| crystal | system | theory | result |
|---|---|---|---|
| product complex of the gas-phase reaction Mo(N(CH3)2)4 + HOSiH2OSiH2OH → Mo(OSiH2OSiH2OH)(N(CH3)2)3 + HN(CH3)2 | singlet; second reactant: a molecular model of a pair of neighbouring silanols; surface modeled: silica | ωB97X-D3(BJ) | entropy at 298 K and 1 bar relative to the separated reactants -233.8 J/(mol K); total Hirshfeld charge on the first reactant's atoms 0.32 e |
| ligand-exchange intermediate for WCl5(g) + AlH3(g) → WHCl4(g) + AlH2Cl(g) | doublet, with both the old and the new bonds, off the path | ωB97X-D3(BJ) (ωB97X-V for some structures) | entropy at 298 K and 1 bar relative to the separated reactants -145.4 J/(mol K) |